DFT results

formula  space group  system  theory  remark  result
hcp Ru  P63/mmc  Co substituting for Ru, 1 in 36  PBE  -  electronic DOS in a window of about ±0.4 eV centered on the Fermi energy 0.847 states/eV per atom; net spin magnetization integrated over the cell 0.019 Bohr magnetons; largest local spin magnetic moment μ_spin 0.017 Bohr magnetons
BiSb3S3Te3  Cm  sheet, 1 layer  r²SCAN+D3(BJ)  doubtful  electron affinity 4.55 eV
monoclinic In3NAsSb  Cm, No. 8  -  PET-MAD-S 1.6 (machine-learned potential)  -  polycrystalline shear wave velocity 2.058 km s⁻¹; Debye temperature derived from elastic moduli 234.0 K
orthorhombic Ge2N2O  Cmc2_1, No. 36  (110)-oriented surface, 4.9 Å film  PBE0@PBE  -  ionization potential (IP) 7.87 eV